Simulation summary

derived from r²SCAN and from AFQMC on cohesion (with the RPA's size correction) run on KBaP (space group P-62m) finished: cohesive energy density (CED) by auxiliary-field QMC = 0.0869 eV/Å³
derived from r²SCAN and from AFQMC on cohesion (with the RPA's size correction) run on ZnAl2S4 (space group Fd-3m) finished: cohesive energy density (CED) by auxiliary-field QMC = 0.2349 eV/Å³
derived from r²SCAN and from AFQMC on cohesion (with the RPA's size correction) run on SrAg2S2 (space group P-3m1) finished: cohesive energy density (CED) by auxiliary-field QMC = 0.166 eV/Å³
derived from r²SCAN and from AFQMC on cohesion (with the RPA's size correction) run on Li5PS (space group P4/mmm) finished: cohesive energy density (CED) by auxiliary-field QMC = 0.2249 eV/Å³
derived from r²SCAN and from AFQMC on cohesion (with the RPA's size correction) run on PbO (space group P4/nmm) finished: cohesive energy density (CED) by auxiliary-field QMC = 0.2024 eV/Å³
derived from r²SCAN and from AFQMC on cohesion (with the RPA's size correction) run on RuSi4P4 (space group P1) finished: cohesive energy density (CED) by auxiliary-field QMC = 0.2876 eV/Å³
derived from r²SCAN and from AFQMC on cohesion (with the RPA's size correction) run on K2Ti2O5 (space group C2/m) finished: cohesive energy density (CED) by auxiliary-field QMC = 0.3585 eV/Å³
derived from r²SCAN and from AFQMC on cohesion (with the RPA's size correction) run on LiCN (space group Pnma) finished: cohesive energy density (CED) by auxiliary-field QMC = 0.2909 eV/Å³
derived from r²SCAN and from AFQMC on cohesion (with the RPA's size correction) run on BeCdSi2P4 (space group I-4) finished: cohesive energy density (CED) by auxiliary-field QMC = 0.2045 eV/Å³
derived from r²SCAN and from AFQMC on cohesion (with the RPA's size correction) run on chalcopyrite ZnSiAs2 (space group I-42d) finished: cohesive energy density (CED) by auxiliary-field QMC = 0.1524 eV/Å³
derived from r²SCAN and from AFQMC on cohesion (with the RPA's size correction) run on CuPN2 (space group I-42d) finished: cohesive energy density (CED) by auxiliary-field QMC = 0.4696 eV/Å³